First-principles data

r2SCAN ΔSCF gives an O atom (neighbours Zn at 1.94 Å (which has 4 O), Zn at 1.98 Å (4 O), Zn at 2.02 Å (5 O), Zn at 2.06 Å (4 O); 3.24 Å from the defect) at an O vacancy holding one H (charge -1; as H on metal; the missing O was bonded to 2 Ga and 1 Zn; nearest metals Ga at 1.9 Å, Zn at 2.5 Å, Ga at 2.9 Å, Ga at 3.1 Å and In at 3.6 Å) in a-InGaZnO4 (remark: not checked against measurements; a learned potential made the glass; metals trap two of the electrons, and in HSE06 such forms are almost never as stable as charge +1; includes a lasting rearrangement of the glass; without the cell's charged background, about 0.2 eV higher per unit of positive charge) a core-electron binding energy shift ΔCEBE of O 1s from the O mean in the defect-free film of -0.75 eV.